First-principles data

Experiment gives LiBH4 (Pnma) a density of 660 kg/m³ (298 K). According to r2SCAN, LiBH4 (lithium borohydride) in Cmc21 has a ρ of 0.68 g/cm³ and an E_coh per atom of 3.19 eV per atom.

According to r2SCAN, MnCoNi2 in I4/mmm has a ρ of 8.44 g/cm³, an energy relative to competing phases of 81 meV per atom, an E_coh per atom of 4.41 eV per atom and a DOS(E_F) of 0.66 per eV per atom.

At the r2SCAN level, CoZrNb2S6 in P6322 shows a ρ of 4.81 g/cm³, an energy relative to competing phases of 62 meV per atom, an E_coh per atom of 5.38 eV per atom and a DOS(E_F) of 0.41 per eV per atom.

At the r2SCAN level, BaCuFeS3 in C2/m shows a ρ of 4.41 g/cm³, an energy relative to competing phases of -23 meV per atom and an E_coh per atom of 4.43 eV per atom.

According to r2SCAN+U+rVV10, FeWCl6 in C2/c has a ρ of 3.88 g/cm³ and an energy relative to competing phases of -11 meV per atom.

At the r2SCAN+rVV10 level, CsAuO2 in Cmcm shows a ρ of 6.33 g/cm³, an energy relative to competing phases of -79 meV per atom and an E_coh per atom of 3.44 eV per atom.

According to r2SCAN, LaNb2O6 in Cmmm has a ρ of 5.60 g/cm³, an energy relative to competing phases of 27 meV per atom, an E_coh per atom of 6.95 eV per atom and a DOS(E_F) of 0.24 per eV per atom.

According to r2SCAN, LiBC (lithium borocarbide) in P-6m2 has a ρ of 2.15 g/cm³, an E_coh per atom of 5.56 eV per atom and a DOS(E_F) of 0.04 per eV per atom.

According to r2SCAN, Na2SnGe2O7 in P-1 has a ρ of 4.52 g/cm³ and an E_coh per atom of 4.66 eV per atom.

Experimentally, BiRhTe (pyrite type) has a density of 10.61 g/cm³ (298 K, X-ray density). At the r2SCAN level, BiRhTe in Pca21 shows a ρ of 10.30 g/cm³, an energy relative to competing phases of 6 meV per atom and an E_coh per atom of 3.74 eV per atom.

According to r2SCAN, KMgSb in P4/nmm has a ρ of 3.21 g/cm³ and an E_coh per atom of 2.45 eV per atom.

In experiments on MnF2 (P42/mnm), the density is 3.98 g/cm³ (single crystal) and the cohesive energy is 294 kcal/mol (total bonding energy per mole of formula units). According to PBE, MnF2 in Pa-3 has a ρ of 4.18 g/cm³ and an E_coh per atom of 4.38 eV per atom.